monoclinic Ti2SSe3 (space group Pm), uniaxial strain ∥ [100]: -3%; rVV10; largest Se–ligand distance in the first coordination shell: 2.599 Å; average strain perpendicular to the loading direction: 0.377 %
ScGa2Zr3N6 (space group C2/m); MACE-MPA-0 (machine-learned potential); aggregate shear-wave velocity V_S: 4.034 km s⁻¹; elastic-constant Debye temperature T_D: 592.5 K